DFT results

| compound | system | functional | mean travel of the anions relative to the cations [Å] | effective charge of an anion over its travel [e] |
|---|---|---|---|---|
| calcium-doped Hf$_{0.5}$Zr$_{0.5}$O$_{2}$ in the polar Pca2_1 phase, Ca on 6.25% of cation sites with compensating V_O on 3.12% of O sites | (001) layer under equibiaxial strain of -2%, one Hf$_{15}$Zr$_{15}$Ca$_{2}$O$_{62}$ special quasi-random cell, domain-wall-free switching through Pbcm with oxygen displaced across the cation layers | r2SCAN+rVV10 | 0.698 | -1.94 |
| beryllium-doped ZrO$_{2}$ in the polar Pca2_1 phase, Be on 3.12% of cation sites with compensating V_O on 1.56% of O sites | (111)-oriented film at 0% epitaxial strain, biaxial, one Zr$_{31}$BeO$_{63}$ special quasirandom structure, uniform switching in which polar layers become spacers and vice versa | r2SCAN+rVV10 | 0.499 | -2.02 |
| yttrium-doped HfO$_{2}$ in the polar Pca2_1 phase, Y on 6.25% of cation sites with compensating V_O on 1.56% of O sites | biaxially strained (-1%) (111) film, single Hf$_{30}$Y$_{2}$O$_{63}$ SQS, coherent polarization reversal through the tetragonal structure | r2SCAN+rVV10 | 0.547 | -1.95 |
| Al- and P-codoped o-Hf$_{0.5}$Zr$_{0.5}$O$_{2}$ (Pca2₁), Al at 3.12% and P at 3.12% of the cation sublattice | stress-free boundary conditions, one quasirandom Hf$_{15}$Zr$_{15}$AlPO$_{64}$ simulation cell, whole-cell polarization switching that swaps polar and spacer layers | r2SCAN+rVV10 | 0.466 | -1.98 |
| Zn and Zr co-doped wurtzite GaN (8.33% and 8.33% of cation sites, respectively) | (0001) layer under equibiaxial strain of 0%, one Ga$_{40}$Zn$_{4}$Zr$_{4}$N$_{48}$ special quasi-random cell, domain-wall-free polarity inversion through the h-BN-like layered structure | r2SCAN+rVV10 | 1.241 | -2.98 |
| ZrO$_{2}$ in the polar orthorhombic (Pca2₁) phase with anion-site N (3.12%) and compensating vacancies on 1.56% of the O sites | Zr$_{32}$O$_{61}$N$_{2}$ supercell of a (001) film at +2% biaxial strain, uniform switching path through Pbcm with oxygen crossing the cation planes | r2SCAN+rVV10 | 0.741 | -2.07 |
| Sc- and W-codoped o-ZrO$_{2}$ (Pca2₁), Sc at 12.5% and W at 6.25% of the cation sublattice | stress-free boundary conditions, one quasirandom Zr$_{26}$Sc$_{4}$W$_{2}$O$_{64}$ simulation cell, whole-cell polarization switching that swaps polar and spacer layers | r2SCAN+rVV10 | 0.527 | -1.95 |
| polar orthorhombic (Pca21) ZrO2 with Al on 6.25% of the cation sites and compensating vacancies on 1.56% of the O sites, with the dopants filling adjacent cation planes in turn, normal to the polar phase's c axis | stress-free, Zr30Al2O63 cell, uniform polarization reversal with the polar and spacer layers swapping roles | r2SCAN+rVV10 | 0.471 | -1.95 |